Computed values

amorphous Al2O3 with 7.2×10¹⁴ OH/cm², reaction C3H9OSi* + H2 → C3H10OSi + H* at a full inhibitor layer of hexamethyldisilazane (bound by SiMe3(NHSiMe3) + H* → SiC3H9* + SiC3H11N; 2.7 per nm²), 10 Pa gas pressure, 1.11 nm² cell
functional: transition-state theory on optB88-vdW//r2SCAN+rVV10
remark: r2SCAN+rVV10 missed its lab check on layers' densities and losses; one patch of a glass that a learned potential made; the slab has a lower form
log10 of the net rate per site in s⁻¹, ignoring competing reactions (150 °C): -21.2
log10 of the net rate per site in s⁻¹, ignoring competing reactions (250 °C): -15.6
log10 of the net rate per site in s⁻¹, ignoring competing reactions (350 °C): -12.1
log10 of the net rate per site in s⁻¹, ignoring competing reactions (450 °C): -9.9

hydroxylated monoclinic ZrO2(-111), with 4.5 bridging OH per nm², reaction Si(nPr)(OMe)3 → Si(nPr)(OMe)2* + OMe* (Si(nPr)(OMe)3 = trimethoxy(propyl)silane), 1.33 nm² cell, gas at 10 Pa
functional: transition-state theory on HSE06-D3(BJ)//r2SCAN+rVV10
remark: r2SCAN+rVV10 missed its lab check on sticking probabilities; includes a rearrangement of the surface; the product can fall back, so it assumes a further step that takes 1 s; with estimated vibrations
log10 of the net rate per site in s⁻¹, ignoring competing reactions (150 °C): -4.3
log10 of the net rate per site in s⁻¹, ignoring competing reactions (250 °C): -3.5
log10 of the net rate per site in s⁻¹, ignoring competing reactions (350 °C): -3.3
log10 of the net rate per site in s⁻¹, ignoring competing reactions (450 °C): -5.3